* Ba2LaFeO6 (Fm-3m): PBEsol+U (remark: not the ground state; without LO-TO splitting) maximum zone-center phonon frequency (no LO-TO splitting) 651 cm-1
* Cs2CaCd2S4 (C2/m, #12): WC calculated bandgap energy 2.0 eV
* LaHgPO (P4/nmm, #129): PBEsol ΔEf -1.7 eV/atom
* FeNi2Te4 (C2/m, #12): PBEsol+DMFT long-time d-shell moment in the paramagnet (maximum over sites) 0.688 μ_B, largest equal-time local magnetic moment of any d shell 1.812 μ_B, quasi-particle mass in units of the bare band mass 1.506
* NbTiCN (P2/m, #10): PBEsol calculated bandgap energy 0.0 eV
* TaNb2C3 (P-62c): WC near-Fermi-level density of states (DOS, window half-width ≈ 0.4 eV) 0.615 states/eV per atom
* ordered GaP0.2As0.8 (R3m, #160): r2SCAN softest optical mode frequency at q = 0 (negative if unstable) 47.71 cm-1, isotropic average of the lattice thermal conductivity tensor at room temperature 34.08 W/(m·K), lattice contribution to the thermal conductivity normal to the c axis at room temperature 37.43 W/(m·K), Tr(κL)/3 at room temperature with zero isotopic mass variance 34.83 W/(m·K); vs observed: GaP0.2As0.8 (alloy, F-43m): thermal conductivity = 20 W/(m K) (polycrystal, 273 K, Te-, Se- or Si-doped, n = 2-4e18 cm-3)
* Ta4CN (P-3m1): BEEF-vdW near-Fermi-level density of states (DOS, window half-width ≈ 0.2 eV) 0.375 states/eV per atom